Calculated properties

| formula | symmetry | functional | VB1–VB2 splitting [eV] |
|---|---|---|---|
| I6Rb2Sn | Fm-3m | r2SCAN+rVV10 | 0.00 |
| BaCl3In | P21/m | r2SCAN+rVV10 | 0.12 |
| AgLi2O4P | I-42m | DFT-r2SCAN | 1.01 |
| KZn4As3 | R-3m | DFT-r2SCAN | 0.00 |
| C12H18N2Zn | P-1 | r2SCAN+rVV10 | 0.06 |
| ClCu3I2 | Imm2 | r2SCAN+rVV10 | 0.01 |
| O9Si3SrZr | P-6c2 | DFT-r2SCAN | 0.11 |
| F6Rb2Zr | P-3m1 | DFT-r2SCAN | 0.00 |
| ordered KI0.5Br0.5 | R-3m | r2SCAN+rVV10 | 0.00 |
| O14P4Sn3Zn | P21/c | DFT-r2SCAN | 0.00 |
| CuPdRbS5 | P21/m | DFT-r2SCAN | 0.00 |
| C15H11FO | Cc | r2SCAN+rVV10 | 0.00 |
| BCaLuO4 | Pnma | DFT-r2SCAN | 0.00 |
| Ag3IS3Te | R3m | r2SCAN+rVV10 | 0.00 |
| ErI3O9 | P21/c | DFT-r2SCAN | 0.00 |
| Rb3Pm2ScTe6 | C2/m | r2SCAN+rVV10 | 0.00 |